Simulation summary

interstitial C atom close to the interface between SiO<sub>2</sub> and 4H-SiC(1-100), on the amorphous SiO<sub>2</sub> side of interface 1 at 1.1 Å, 1 C + 1 O neighbours in the +2 state and 1 O in the -2 state
functional: HSE06
remark: one site in one model; its rebonding leaves an atom further out short of a bond; this method missed its lab check
isotropic C-13 hyperfine coupling of the atom with the most spin at charge state +1: 107.7 MHz